Simulation summary

HSE06 run on orthorhombic Cl₂CsGaS (Immm, orthorhombic) finished: theoretical least direct gap = 4.66 eV, theoretical band gap with spin-orbit coupling = 4.66 eV, density = 2.77 g/cm³, energy above competing phases = 17 meV/atom
HSE06 run on triclinic AgLiLu₂Mg₈S₁₂ (P1, triclinic) finished: theoretical least direct gap = 3.62 eV
HSE06 run on orthorhombic (NO)(BF₄) (nitrosonium tetrafluoroborate) (P2₁2₁2₁, orthorhombic) finished: theoretical least direct gap = 5.22 eV
HSE06 run on tetragonal F₂Gd₂O₄TeY₂ (I4/mmm, tetragonal) finished: theoretical least direct gap = 3.09 eV, density = 6.66 g/cm³, energy above competing phases = 33 meV/atom
HSE06 run on tetragonal As₄CdGeIn₂ (I-4, tetragonal) finished: theoretical least direct gap = 0.10 eV
r2SCAN run on Ti6O9(BO3)N (P-6) finished: theoretical least direct gap = 2.29 eV
HSE06 run on trigonal AsCdMgPZn (P3m1, trigonal) finished: theoretical least direct gap = 1.22 eV
HSE06 run on orthorhombic AsInSe₃Zn₃ (Pmm2, orthorhombic) finished: theoretical least direct gap = 1.45 eV, theoretical band gap with spin-orbit coupling = 1.40 eV, density = 5.26 g/cm³, energy above competing phases = 36 meV/atom
HSE06 run on rhombohedral Pb₂LuTaO₆ (lead lutetium tantalate) (R3, rhombohedral) finished: theoretical least direct gap = 4.13 eV, density = 9.94 g/cm³, energy above competing phases = 32 meV/atom
HSE06+D3 run on SbOCl2 (Cm) finished: theoretical least direct gap = 2.34 eV, theoretical band gap with spin-orbit coupling = 2.12 eV, density = 3.89 g/cm³, energy above competing phases = 197 meV/atom
HSE06 run on tetragonal spinel zinc germanate finished: theoretical least direct gap = 3.76 eV [experiment: Zn2GeO4 (R-3): band gap = 4.68 eV]
HSE06 run on rhombohedral As₂CaGa₂ (R-3m, rhombohedral) finished: theoretical least direct gap = 0.51 eV
HSE06 run on orthorhombic ScOBr (scandium oxybromide) (Pmmn, orthorhombic) finished: theoretical least direct gap = 4.89 eV, theoretical band gap with spin-orbit coupling = 4.79 eV
HSE06 run on monoclinic BGa₃N₄ (Cm, monoclinic) finished: theoretical least direct gap = 3.67 eV, density = 5.79 g/cm³, energy above competing phases = 281 meV/atom
HSE06 run on tetragonal NbF₄ (niobium tetrafluoride) (I4/mmm, tetragonal) finished: theoretical least direct gap = 2.70 eV, theoretical band gap with spin-orbit coupling = 2.51 eV
HSE06 run on monoclinic SnTe₃Zr (C2/m, monoclinic) finished: theoretical least direct gap = 1.03 eV, density = 5.77 g/cm³